1. regular Al-O bond near the interface of SiO2-covered polar Al0.25Ga0.75N faces, 0.1 Å into the amorphous SiO2 from interface 1, the metal face, (0001), of Al0.25Ga0.75N against SiO2, total charge 0, reaction: Al-O + H2O → Al-OH + H-O: r²SCAN+rVV10 + transition-state theory with a kT/h prefactor (remark: one path at one site in one model; may include a change elsewhere in the stack; not checked against measurements) log10 of the zero-point-corrected forward rate per second (at 125 °C) -17.0, log10 of the zero-point-corrected forward rate per second (at 400 °C) -4.6
2. silicon dangling bond back-bonded to three silicon atoms near the interface of HfO2 with Si(001), 0.7 Å into the Si from interface 2, the lower (001) face of Si against HfO2, total charge 0, reaction: Si-H → H in one of that atom's back bonds: HSE06 + transition-state theory with a kT/h prefactor (remark: one path at one site in one model; this method missed its lab check) log10 of the zero-point-corrected forward rate per second (at 125 °C) -2.9, log10 of the zero-point-corrected forward rate per second (at 400 °C) 3.8
3. Ga dangling bond backed by two As atoms and one O atom near the Al2O3 interface with the cation-terminated (001) face of In0.5Ga0.5As, 0.5 Å into the In0.5Ga0.5As from interface 1, the upper cation-terminated (001) face of In0.5Ga0.5As against Al2O3, total charge 0, reaction: Ga-H → bare Ga + H on a nearby anion: RPBE + transition-state theory with a kT/h prefactor (remark: one path at one site in one model; not checked against measurements) log10 of the zero-point-corrected forward rate per second (at 125 °C) -0.8, log10 of the zero-point-corrected forward rate per second (at 400 °C) 5.1
4. trivalent carbon defect bonded to three silicon atoms near the interface of SiO2 on the polar faces of 4H-SiC, 0.8 Å into the 4H-SiC from interface 2, the C face, (000-1), of 4H-SiC against SiO2, total charge 0, reaction: C-H + NH3 → C-NH2 + H2: r²SCAN + transition-state theory with a kT/h prefactor (remark: one path at one site in one model; not checked against measurements) log10 of the zero-point-corrected forward rate per second (at 125 °C) -46.7, log10 of the zero-point-corrected forward rate per second (at 400 °C) -22.1, log10 of the zero-point-corrected reverse rate per second (at 125 °C) -28.5, log10 of the zero-point-corrected reverse rate per second (at 400 °C) -11.3
5. an O vacancy near the interface of amorphous SiO2 on monolayer MoS2, 8.0 Å into the amorphous SiO2 from interface 1, total charge 0, reaction: Si-Si + H2 → Si-H + H-Si: r²SCAN+rVV10 + transition-state theory with a kT/h prefactor (remark: one path at one site in one model; may include a change elsewhere in the stack; not checked against measurements) log10 of the zero-point-corrected forward rate per second (at 125 °C) -14.1, log10 of the zero-point-corrected forward rate per second (at 400 °C) -2.8, log10 of the zero-point-corrected reverse rate per second (at 125 °C) -24.2, log10 of the zero-point-corrected reverse rate per second (at 400 °C) -8.8
6. a Si dangling bond (backed by two O and one Ge) near the interface of SiO2 on Ge(001), 1.1 Å into the amorphous SiO2 from interface 2, total charge 0, reaction: Si• + HCl → Si-Cl + H: r²SCAN+rVV10 + transition-state theory with a kT/h prefactor (remark: one path at one site in one model; not checked against measurements) log10 of the zero-point-corrected forward rate per second (at 125 °C) 9.0, log10 of the zero-point-corrected forward rate per second (at 400 °C) 10.8
7. SiO2 on Si(001) (model 2), Si dangling bond (backed by three Si, a centre of the Pb family) near the interface, 1.1 Å into the Si from interface 1, total charge 0, reaction: Si-H → bare Si + H in a nearby bond: RPBE + transition-state theory with a kT/h prefactor (remark: one path at one site in one model; the same calculation in HSE06 missed its lab check) log10 of the zero-point-corrected forward rate per second (at 125 °C) -17.0, log10 of the zero-point-corrected forward rate per second (at 400 °C) -4.6, log10 of the zero-point-corrected reverse rate per second (at 125 °C) 5.9, log10 of the zero-point-corrected reverse rate per second (at 400 °C) 9.0
8. an O vacancy near the interface of amorphous Al2O3 on monolayer MoS2, 1.5 Å into the amorphous Al2O3 from interface 1, total charge +2, reaction: H in the O vacancy + H on a nearby anion → the vacancy + H2: HSE06+D3(BJ) + transition-state theory with a kT/h prefactor (remark: one path at one site in one model; may include a change elsewhere in the stack; not checked against measurements) log10 of the zero-point-corrected forward rate per second (at 125 °C) -4.9, log10 of the zero-point-corrected forward rate per second (at 400 °C) 2.6
9. N dangling bond (backed by three Si) near the interface of Si3N4 on Si(111), 5.2 Å into the amorphous Si3N4 from interface 1, total charge 0, reaction: N-H → bare N + H on a nearby anion: RPBE + transition-state theory with a kT/h prefactor (remark: one path at one site in one model; not checked against measurements) log10 of the zero-point-corrected forward rate per second (at 125 °C) 5.2, log10 of the zero-point-corrected forward rate per second (at 400 °C) 8.6, log10 of the zero-point-corrected reverse rate per second (at 125 °C) 9.4, log10 of the zero-point-corrected reverse rate per second (at 400 °C) 11.1
10. an O vacancy near the interface of amorphous La2O3 on amorphous SiO2, 5.9 Å into the amorphous SiO2 from interface 1, total charge 0, reaction: Si-Si + H2 → Si-H + H-Si: RPBE + transition-state theory with a kT/h prefactor (remark: one path at one site in one model; not checked against measurements) log10 of the zero-point-corrected forward rate per second (at 125 °C) -13.9, log10 of the zero-point-corrected forward rate per second (at 400 °C) -2.7, log10 of the zero-point-corrected reverse rate per second (at 125 °C) -17.4, log10 of the zero-point-corrected reverse rate per second (at 400 °C) -4.8
11. V_O near the GeO2/Ge(001) interface, 0.6 Å into the amorphous GeO2 from interface 1, total charge 0, reaction: among the atoms of Ge-Ge + NH3, a step that breaks N-H and forms Ge-H: r²SCAN + transition-state theory with a kT/h prefactor (remark: one path at one site in one model; a more direct path may be much lower; an end point may not be fully relaxed; the path dips below its start; not checked against measurements) log10 of the zero-point-corrected forward rate per second (at 125 °C) 10.6, log10 of the zero-point-corrected forward rate per second (at 400 °C) 11.7
12. near-interface Ge dangling bond with two Si and one Ge back-bonds at SiO2 on strain-relaxed Si0.5Ge0.5(001), 0.5 Å into the Si0.5Ge0.5 from interface 2, total charge 0, reaction: Ge-H → H in one of that atom's back bonds: HISS + transition-state theory with a kT/h prefactor (remark: one path at one site in one model; the same calculation in HSE06 missed its lab check) log10 of the zero-point-corrected forward rate per second (at 125 °C) -7.4, log10 of the zero-point-corrected forward rate per second (at 400 °C) 1.1